Calculations on the band of the bend of OH bonded to Si (mixed with the Si-O stretch of OH bonded to Si; one mode per cell) at the reacting site after the step O-H* + Ir(MeCp)(chd) → O-Ir(chd)* + MeCpH (chd = 1,3-cyclohexadiene) on SiO₂(101) (α-cristobalite, 4.9 single silanols/nm²) (simulation cell of 1.6 nm²) with r2SCAN+rVV10 (remark: not checked against measurements; the product may have lower forms) yield an integrated IR absorption intensity per cell, polarised along the surface normal of 46 km/mol.